Computed values

Formula, Space group, Case, Theory, Result
Sc4In3N7, R3, "Lu-on-Sc substitution (site 1 of 2), 12.5% Lu substitution", HSE06, unit cell dimension a 8.562 Å; lattice parameter c 7.929 Å; ⟨d⟩ from the doped site to its 6 NNs 2.313 Å; relative change in volume per atom 1.366 %
Sn4Ge2STe5, P3m1, -, r2SCAN, unit cell dimension a 4.315 Å; lattice parameter c 22.39 Å
Ta4VMoC4, P-1, "Zr-on-Ta substitution (site 2 of 2), site fraction 1/12", r2SCAN, unit cell dimension a 3.116 Å; length of lattice vector b 5.404 Å; lattice parameter c 7.525 Å; ⟨d⟩ from the doped site to its 3 NNs 2.210 Å; relative change in volume per atom 1.164 %
Sn2InSbSe5, P2_1, "Tl-on-Sn substitution (2-fold site), site fraction 1/8", r²SCAN+rVV10, unit cell dimension a 4.080 Å; length of lattice vector b 13.21 Å; lattice parameter c 9.396 Å; ⟨d⟩ from the doped site to its 2 NNs 3.160 Å; relative change in volume per atom 0.217 %